First-principles data

compound  symmetry  system  functional  remark  result
Zr4Ta4Se3S  I4mm  on the lattice of Ti4Ta4Se3S  HSEsol  -  density of states within about 0.4 eV of the Fermi level 0.376 states/eV per atom
HfAuGa  P-6m2  -  SCAN+rVV10  doubtful: it relaxed to a cell whose proportions differ from the given one's by over 8%  density of states within about 0.4 eV of the Fermi level 0.243 states/eV per atom
Zn2Ru3Si  P2/m, No. 10  -  HSEsol  -  density of states within about 0.4 eV of the Fermi level 0.675 states/eV per atom
ZnCdCuO3  P-3m1, No. 164  -  PBEsol  -  density of states within about 0.4 eV of the Fermi level 0.407 states/eV per atom; spin polarisation near the Fermi level -67.14 %; largest spin moment on one atom 0.583 μB
Ni2ZrMg  Immm, No. 71  -  HSE06  -  density of states within about 0.4 eV of the Fermi level 0.561 states/eV per atom
Cu2AuAgSr2Si4  C222, No. 21  -  vdW-DF-cx  -  density of states within about 0.4 eV of the Fermi level 0.322 states/eV per atom; energy of mixing from SrAuCuSi2 and SrAgCuSi2 in the I-4m2 structure -0.705 meV/atom
Cu3SrBa2O6  C2/m, No. 12  (100)-plane biaxial strain: +1.6%  HSE06  -  density of states within about 0.4 eV of the Fermi level 0.152 states/eV per atom; energy relative to the unstrained cell 5.082 meV/atom; mean in-plane stress, positive in tension 3.442 GPa
Fe3TiTaSc  I4/mmm, No. 139  -  EV93  -  density of states within about 0.4 eV of the Fermi level 0.575 states/eV per atom
Ag5Zn3Y2Ba2  P1, No. 1  -  PBEsol  -  density of states within about 0.4 eV of the Fermi level 0.668 states/eV per atom; shear modulus (Hill average) 16.05 GPa; Young's modulus (Hill average) 43.27 GPa; highest zone-centre vibration of the computed cell 169.3 cm⁻¹; energy of mixing from BaYZn4 and BaYAg4 in the Immm structure -17.01 meV/atom; Poisson's ratio (Hill average) 0.348
NbAl3  R-3m  -  LDA  -  density of states within about 0.4 eV of the Fermi level 0.538 states/eV per atom
CoGe2  Cmce  +3% biaxial strain in the (100) plane  LDA  -  density of states within about 0.4 eV of the Fermi level 0.510 states/eV per atom; energy relative to the unstrained cell 19.80 meV/atom; mean in-plane stress, positive in tension 7.354 GPa
LaCa2Se3  C2/m, No. 12  -  N12  -  density of states within about 0.4 eV of the Fermi level 0.528 states/eV per atom
Pt5Rh  P2/m, No. 10  -  r2SCAN  -  density of states within about 0.4 eV of the Fermi level 1.510 states/eV per atom
SnIr2Sc3  P4/mmm, No. 123  -  r2SCAN  -  density of states within about 0.4 eV of the Fermi level 0.384 states/eV per atom
ZrPd8  I4/mmm  -  LDA  -  density of states within about 0.4 eV of the Fermi level 0.908 states/eV per atom
Pt3NiLa4Si4  C2, No. 5  at a pressure of 1.5 GPa  r2SCAN  -  density of states within about 0.4 eV of the Fermi level 0.632 states/eV per atom